Relaxed structures from a DFT study of O on F's site next to O on F's site in CaF2 (Fm-3m)

They can include metastable forms, forms that only their symmetry keeps from distorting, and reference structures, such as a clean host or a free molecule. Many lattices were held, and may come from another functional. Learned potentials proposed many of the starting structures, and made any amorphous part.

A supercell with the defect (24 Ca, 46 F and 2 O atoms), relaxed in r2SCAN:
72
Lattice="2.7193 5.4386 8.1578 -5.4386 -2.7193 8.1578 10.8771 -2.7193 2.7193" pbc="T T T"
Ca 2.711 0.01 2.747
Ca 10.741 -2.721 2.851
F -1.292 -1.318 4.036
F 1.378 -1.351 4.097
F 4.082 -1.351 4.085
F 6.769 -1.357 4.085
F 9.455 -1.316 4.135
F 1.373 1.412 4.103
F 4.069 1.371 4.092
Ca 2.73 -2.711 5.435
Ca 0.03 0.028 5.441
Ca 5.432 0.03 5.449
Ca 2.715 2.842 5.432
Ca 8.129 -2.703 5.45
O -4.076 -1.959 6.803
F 1.392 -1.351 6.804
F 6.777 -1.36 6.816
F 9.513 -1.353 6.813
F -1.299 -1.35 6.771
F 4.089 -1.307 6.802
F 1.376 1.375 6.792
F 6.79 1.362 6.81
F 4.083 1.587 6.794
Ca 5.419 -2.813 8.149
Ca 0.02 -2.722 8.14
Ca -2.713 -0.122 8.164
Ca 2.734 0.03 8.151
Ca 8.143 -0.03 8.164
Ca 5.456 2.815 8.165
F 1.339 -4.078 9.522
F 4.022 -4.061 9.546
F 6.794 -1.59 9.52
F -1.352 -1.403 9.521
F 1.367 -1.355 9.505
F 4.087 -1.36 9.504
F 9.499 -1.375 9.523
F -1.373 1.309 9.493
F 6.787 1.306 9.513
F 1.364 1.353 9.501
F 4.099 1.362 9.498
F 9.484 1.351 9.511
F 12.175 1.351 9.544
F 6.796 4.072 9.524
F -4.116 -1.349 9.577
F 1.291 4.037 9.561
F 4.06 4.072 9.564
Ca 2.696 -2.703 10.878
Ca 0.005 -0.019 10.857
Ca 5.444 -0.03 10.866
Ca 10.846 -0.028 10.874
Ca 2.748 2.703 10.866
Ca 8.147 2.712 10.879
F 1.356 -1.363 12.243
F 4.081 -1.356 12.231
F 6.807 -1.369 12.223
F 1.422 1.315 12.18
F -1.323 1.351 12.176
F 4.108 1.357 12.231
F 6.796 1.354 12.23
F 9.499 1.352 12.218
Ca 0.136 2.72 13.465
Ca 5.434 -2.7 13.616
Ca 2.743 -0.017 13.596
Ca 8.166 -0.009 13.568
F 1.419 1.344 14.926
F 6.8 1.366 14.948
F 9.537 1.369 14.911
F 4.072 -1.364 14.968
F 6.791 -1.316 14.952
F 4.102 1.358 14.952
O -1.361 1.948 14.952
Ca 5.42 0.003 16.333

A supercell with the defect (24 Ca, 46 F and 2 O atoms), relaxed in HSE06:
72
Lattice="2.7193 5.4386 8.1578 -5.4386 -2.7193 8.1578 10.8771 -2.7193 2.7193" pbc="T T T"
Ca 2.711 0.01 2.748
Ca 10.744 -2.721 2.848
F -1.294 -1.322 4.038
F 4.08 -1.355 4.084
F 6.771 -1.356 4.085
F 1.378 -1.349 4.097
F 9.456 -1.319 4.133
F 1.37 1.411 4.104
F 4.071 1.371 4.092
Ca 2.73 -2.71 5.435
Ca 0.03 0.029 5.442
Ca 5.433 0.031 5.448
Ca 2.715 2.845 5.433
Ca 8.13 -2.703 5.45
O -4.074 -1.975 6.803
F 1.391 -1.352 6.805
F 6.777 -1.361 6.816
F 9.514 -1.352 6.814
F -1.297 -1.347 6.773
F 4.09 -1.299 6.801
F 1.378 1.376 6.793
F 6.79 1.362 6.81
F 4.082 1.594 6.794
Ca 5.421 -2.814 8.149
Ca 0.019 -2.722 8.14
Ca -2.714 -0.124 8.164
Ca 2.733 0.031 8.151
Ca 8.143 -0.03 8.164
Ca 5.455 2.816 8.164
F 1.338 -4.079 9.521
F 4.026 -4.059 9.545
F 6.796 -1.594 9.52
F -1.354 -1.404 9.522
F 1.367 -1.356 9.507
F 4.086 -1.361 9.505
F 9.499 -1.374 9.521
F -1.372 1.309 9.492
F 6.786 1.299 9.514
F 12.174 1.35 9.543
F 1.361 1.351 9.501
F 4.098 1.363 9.498
F 9.486 1.353 9.51
F 6.797 4.071 9.523
F -4.113 -1.347 9.577
F 1.294 4.04 9.559
F 4.058 4.068 9.562
Ca 2.697 -2.703 10.878
Ca 0.004 -0.019 10.857
Ca 5.443 -0.03 10.867
Ca 10.847 -0.028 10.873
Ca 2.747 2.704 10.866
Ca 8.147 2.71 10.879
F 1.356 -1.363 12.241
F 4.082 -1.355 12.231
F 6.805 -1.371 12.223
F -1.326 1.348 12.175
F 1.421 1.319 12.182
F 9.498 1.349 12.218
F 4.106 1.357 12.231
F 6.797 1.353 12.231
Ca 0.133 2.72 13.468
Ca 5.434 -2.7 13.616
Ca 2.742 -0.016 13.596
Ca 8.166 -0.01 13.568
F 1.416 1.341 14.927
F 6.8 1.369 14.949
F 9.538 1.371 14.912
F 4.072 -1.364 14.967
F 6.793 -1.314 14.951
F 4.102 1.361 14.952
O -1.362 1.965 14.951
Ca 5.42 0.004 16.333

A supercell with the defect (24 Ca, 46 F and 2 O atoms), relaxed in PBEsol:
72
Lattice="2.7193 5.4386 8.1578 -5.4386 -2.7193 8.1578 10.8771 -2.7193 2.7193" pbc="T T T"
Ca 2.711 0.009 2.748
Ca 10.746 -2.721 2.846
F -1.294 -1.321 4.038
F 4.081 -1.355 4.085
F 6.771 -1.357 4.084
F 1.379 -1.348 4.098
F 9.456 -1.318 4.133
F 1.37 1.411 4.104
F 4.072 1.369 4.092
Ca 2.729 -2.71 5.434
Ca 8.13 -2.704 5.45
Ca 0.029 0.028 5.443
Ca 5.435 0.031 5.446
Ca 2.711 2.842 5.429
O -4.074 -1.967 6.804
F 1.391 -1.354 6.805
F 6.778 -1.359 6.814
F 9.515 -1.352 6.813
F -1.296 -1.346 6.776
F 4.09 -1.296 6.801
F 1.377 1.373 6.794
F 6.791 1.362 6.809
F 4.081 1.6 6.795
Ca 5.417 -2.809 8.145
Ca 0.02 -2.722 8.14
Ca -2.711 -0.121 8.167
Ca 2.731 0.031 8.153
Ca 8.145 -0.03 8.162
Ca 5.459 2.812 8.169
F 1.338 -4.079 9.521
F 4.025 -4.057 9.542
F 6.796 -1.601 9.52
F -1.353 -1.405 9.522
F 1.367 -1.355 9.506
F 4.086 -1.359 9.506
F 9.5 -1.372 9.521
F -1.371 1.31 9.492
F 6.786 1.296 9.514
F 12.173 1.348 9.54
F 1.361 1.352 9.501
F 4.097 1.361 9.501
F 9.485 1.354 9.51
F 6.799 4.069 9.526
F -4.111 -1.347 9.579
F 1.294 4.039 9.559
F 4.06 4.066 9.563
Ca 2.697 -2.703 10.877
Ca 0.004 -0.019 10.858
Ca 5.441 -0.03 10.869
Ca 10.847 -0.027 10.872
Ca 2.747 2.704 10.866
Ca 8.148 2.71 10.88
F 1.357 -1.364 12.241
F 4.081 -1.355 12.232
F 6.804 -1.369 12.224
F -1.328 1.348 12.175
F 1.422 1.317 12.181
F 9.498 1.349 12.217
F 4.106 1.357 12.232
F 6.797 1.355 12.23
Ca 0.131 2.72 13.469
Ca 5.434 -2.7 13.615
Ca 2.742 -0.016 13.597
Ca 8.166 -0.008 13.567
F 1.416 1.341 14.93
F 6.799 1.37 14.947
F 9.536 1.373 14.911
F 4.072 -1.364 14.967
F 6.792 -1.314 14.95
F 4.102 1.36 14.952
O -1.363 1.956 14.951
Ca 5.419 0.004 16.333

A supercell with the defect (24 Ca, 46 F and 2 O atoms), relaxed in RPBE:
72
Lattice="2.7193 5.4386 8.1578 -5.4386 -2.7193 8.1578 10.8771 -2.7193 2.7193" pbc="T T T"
Ca 2.711 0.011 2.75
Ca 10.742 -2.722 2.85
F -1.291 -1.317 4.035
F 4.081 -1.353 4.085
F 6.768 -1.356 4.085
F 1.379 -1.349 4.097
F 9.454 -1.315 4.136
F 1.373 1.415 4.105
F 4.07 1.373 4.095
Ca 2.732 -2.71 5.436
Ca 0.032 0.032 5.442
Ca 2.72 2.853 5.438
Ca 8.128 -2.702 5.45
Ca 5.431 0.033 5.451
O -4.074 -1.953 6.803
F 1.392 -1.352 6.804
F 6.774 -1.361 6.819
F -1.298 -1.348 6.771
F 4.091 -1.3 6.803
F 9.514 -1.35 6.815
F 1.381 1.378 6.792
F 6.789 1.364 6.812
F 4.081 1.596 6.795
Ca 0.02 -2.722 8.139
Ca 2.737 0.032 8.149
Ca 5.424 -2.82 8.153
Ca -2.72 -0.133 8.159
Ca 8.139 -0.031 8.166
Ca 5.452 2.823 8.161
F 1.338 -4.079 9.522
F 4.028 -4.06 9.547
F 6.795 -1.597 9.52
F -1.354 -1.408 9.522
F 1.369 -1.355 9.504
F 4.088 -1.362 9.503
F 9.496 -1.378 9.523
F -1.375 1.306 9.491
F 6.785 1.3 9.512
F 1.361 1.35 9.5
F 4.102 1.363 9.496
F 9.485 1.352 9.511
F 12.176 1.351 9.545
F 6.798 4.072 9.524
F -4.116 -1.35 9.576
F 1.291 4.035 9.561
F 4.057 4.07 9.559
Ca 2.696 -2.702 10.878
Ca 0.004 -0.021 10.856
Ca 5.445 -0.032 10.864
Ca 10.845 -0.031 10.873
Ca 2.749 2.702 10.865
Ca 8.145 2.711 10.879
F 1.355 -1.365 12.243
F 4.082 -1.354 12.23
F 6.806 -1.373 12.22
F 1.424 1.314 12.178
F 9.498 1.35 12.218
F -1.323 1.35 12.177
F 4.108 1.356 12.231
F 6.796 1.353 12.23
Ca 0.136 2.721 13.465
Ca 5.434 -2.698 13.617
Ca 2.743 -0.018 13.596
Ca 8.166 -0.01 13.565
F 1.414 1.343 14.925
F 6.8 1.367 14.948
F 9.539 1.37 14.915
F 4.07 -1.364 14.97
F 6.793 -1.311 14.951
F 4.102 1.36 14.952
O -1.361 1.945 14.952
Ca 5.419 0.003 16.334
